| formula | functional | result |
|---|---|---|
| Pd on Rh(100), at 340 K and 0.001 ML/s | PBE | intralayer diffusion barrier 0.725 eV |
| Cu grown on Rh(100) at 410 K with a deposition rate of 0.05 ML/s | VASP (PBE) | intralayer diffusion barrier 0.561 eV; total barrier for downward step crossing 0.402 eV; base-10 logarithm of the areal density of islands in cm⁻² 11.93; bare area fraction of the seed at θ = 1 ML 8.27 %; atoms embedded in the seed layer by exchange 0.0 % |
| Au grown on Pd(100) at 300 K with a deposition rate of 0.01 ML/s | VASP (PBE) | intralayer diffusion barrier 0.601 eV; total barrier for downward step crossing 0.497 eV; base-10 logarithm of the areal density of islands in cm⁻² 12.70; bare area fraction of the seed at θ = 1 ML 3.50 %; atoms embedded in the seed layer by exchange 0.0 % |
| Pd deposited on −2%-strained Pd(100) at 400 K and 0.5 ML/s | VASP (PBE) | intralayer diffusion barrier 0.698 eV; total barrier for downward step crossing 0.877 eV; base-10 logarithm of the areal density of islands in cm⁻² 12.79; bare area fraction of the seed at θ = 1 ML 30.7 %; atoms embedded in the seed layer by exchange 0.0 % |